Calculated properties

Formula  System  Theory  Remark  Isotropic part of the 14N hyperfine tensor at the atom with the largest spin, charge state +4 [MHz]
V_O–N pair near the orthorhombic Hf0.5Zr0.5O2(100)/amorphous Al2O3 heterointerface  depth in a-Al2O3 = 0.7 Å, relative to interface 1  HSE06 hybrid DFT  one site in one model; the passivant doesn't stay bonded at the defect; this method missed its lab check  45.6